Computed values

compound, system, method, remark, "energy difference from the polar Pca2_1 phase, E − E(Pca2_1) [meV per formula unit]"
"(La, Ta)-codoped t-HfO₂ (P42/nmc) with dopants on 3.12% and 3.12% of cation sites, respectively", "relaxed lattice parameters and positions (zero stress), one Hf₃₀LaTaO₆₄ SQS, no configurational averaging", PBEsol, "the same calculation in r2SCAN+rVV10 missed its lab check; the tetragonal cell is distorted, and is tetragonal only on average", 61.0
"Fe-doped m-ZrO₂ (P21/c), 18.8 cat% Fe, with 4.69% compensating O vacancies", "relaxed lattice parameters and positions (zero stress), one Zr₂₆Fe₆O₆₁ SQS, no configurational averaging", r2SCAN, not checked against measurements; an electronic state is unsure, -66.9
antipolar orthorhombic ZrO₂ (Pbca) with 12.5% of the cations replaced by La and 6.25% of the anions by F, "relaxed lattice parameters and positions (zero stress), one Zr₂₈La₄O₆₀F₄ SQS, no configurational averaging", LDA, not checked against measurements, -4.5
"P21/c ZrO₂ co-doped with 6.25% La and 3.12% Ti on the cation sublattice, charge-compensated by vacancies on 1.56% of O sites", "relaxed lattice parameters and positions (zero stress), one Zr₂₉La₂TiO₆₃ SQS, no configurational averaging", HSE06 on r2SCAN+rVV10 geometries, not checked against measurements, -44.2
"Al,Ta co-doped antipolar orthorhombic Pbca ZrO₂ with 6.25% Al and 6.25% Ta on the cation sites", "relaxed lattice parameters and positions (zero stress), one Zr₂₈Al₂Ta₂O₆₄ SQS, no configurational averaging", PBEsol, not checked against measurements, 7.4
antipolar orthorhombic Hf₀.₅Zr₀.₅O₂ (Pbca) with 6.25% of the cations replaced by Nb and 3.12% of the anions by N, "relaxed lattice parameters and positions (zero stress), one Hf₁₅Zr₁₅Nb₂O₆₂N₂ SQS, no configurational averaging", r2SCAN+rVV10, not checked against measurements, -14.8
"titanium-doped o-Hf₀.₅Zr₀.₅O₂ (Pbcn), dopant content 12.5% of cation sites", "relaxed lattice parameters and positions (zero stress), one Hf₁₄Zr₁₄Ti₄O₆₄ SQS, no configurational averaging", r2SCAN+rVV10, not checked against measurements, 41.7
monoclinic (P21/c) ZrO2 with Y on 6.25% of the cation sites and Ta on 6.25% of the cation sites, "stress-free, one quasi-random Zr28Y2Ta2O64 cell", r2SCAN+rVV10, not checked against measurements, -28.4